| Crystal | System | Functional | Remark | Result |
|---|---|---|---|---|
| near-interface H_i at the GaN(0001)/pseudomorphic Al0.5Ga0.5N interface | 2.7 Å into the GaN from interface 1, the Ga face, (0001), of GaN against Al0.5Ga0.5N, bonded to 1 N at charge +1, bonded to 3 Ga at charge -1 | HSE | one site in one model; this method missed its lab check | isotropic part of the 1H hyperfine tensor at the atom with the largest spin, charge state 0 1199.1 MHz |
| B on Si's site with added H near the interface of pseudomorphic Si0.75Ge0.25 on Si(001) | 0.7 Å into the Si from interface 1 | HSE | one site in one model; the passivant doesn't stay bonded at the defect; this method missed its lab check | isotropic part of the 1H hyperfine tensor at the atom with the largest spin, charge state -1 488.9 MHz |
| interstitial H near the interface of Al2SiO5 on GaN(0001) | 2.5 Å into the amorphous Al2SiO5 from interface 1, the Ga face, (0001), of GaN against Al2SiO5, bonded to 1 O at charge +1, bonded to 1 Al + 1 Si at charge -1 | HSE | one site in one model; this method missed its lab check | isotropic part of the 1H hyperfine tensor at the atom with the largest spin, charge state 0 1337.3 MHz |